Calculated properties

a search for other structures (r2SCAN, from learned potentials' guesses) gives Nb2AuC (R-3m) an energy difference E(lowest other structure found) − E(crystal) of -47 meV per atom.